rhombohedral ZrTi2VN4 (R3m)
functional: LDA
electronic density of states near the Fermi level (within about 0.2 eV): 0.500 states/eV per atom

tetragonal YSi2, +3% biaxial strain in the (110) plane, other dimensions held
functional: GGA-PBEsol
electronic density of states near the Fermi level (within about 0.2 eV): 0.401 states/eV per atom
strain energy: 21.38 meV atom⁻¹
direction-averaged in-plane stress σ_ip (positive for tension): 5.692 GPa

VAu (P4/nmm), at 16 GPa
functional: r²SCAN-L
electronic density of states near the Fermi level (within about 0.2 eV): 0.732 states/eV per atom
mean Fermi speed: 3.158 10⁵ m/s
spin polarization P close to the Fermi level: 13.95 %
maximum atom-resolved spin moment: 0.695 Bohr magnetons

MnNi3Ga2 (P-3m1)
functional: AM05
electronic density of states near the Fermi level (within about 0.2 eV): 0.598 states/eV per atom
spin polarization P close to the Fermi level: -24.52 %
maximum atom-resolved spin moment: 3.332 Bohr magnetons

tetragonal Sr2AuAg (P4/mmm)
functional: LDA
electronic density of states near the Fermi level (within about 0.2 eV): 0.654 states/eV per atom
mean Fermi speed: 5.592 10⁵ m/s

Ti6N (P-31m), +1.5% biaxial strain in the (0001) plane
functional: MS2
electronic density of states near the Fermi level (within about 0.2 eV): 0.758 states/eV per atom

monoclinic ZrMoS4 (Pm), +3% biaxial strain in the (001) plane
functional: GFN1-xTB (tight binding)
remark: doubtful: it relaxed to a cell whose proportions differ from the given one's by over 8%
electronic density of states near the Fermi level (within about 0.2 eV): 0.541 states/eV per atom
strain energy: 17.59 meV atom⁻¹
direction-averaged in-plane stress σ_ip (positive for tension): 4.595 GPa

rhombohedral ordered ScTe0.5Se0.5 (R3m)
functional: r²SCAN
electronic density of states near the Fermi level (within about 0.2 eV): 0.267 states/eV per atom
mean Fermi speed: 2.508 10⁵ m/s
structural energy difference relative to the P63/mmc form: 42.55 meV atom⁻¹

orthorhombic Ga2Al2N3As (Pmm2)
functional: mTASK
electronic density of states near the Fermi level (within about 0.2 eV): 0.060 states/eV per atom

rhombohedral PdPtH6 (R-3)
functional: rev-vdW-DF2
electronic density of states near the Fermi level (within about 0.2 eV): 0.135 states/eV per atom

trigonal Ta2CO (P3m1)
functional: AM05
electronic density of states near the Fermi level (within about 0.2 eV): 0.166 states/eV per atom
mean Fermi speed: 3.386 10⁵ m/s

Cu2GeTe3 (Imm2), -0.75% uniaxial strain along [001]
functional: r²SCAN+SOC
electronic density of states near the Fermi level (within about 0.2 eV): 0.146 states/eV per atom
strain energy: 0.171 meV atom⁻¹
uniaxial normal stress (compression negative): -0.299 GPa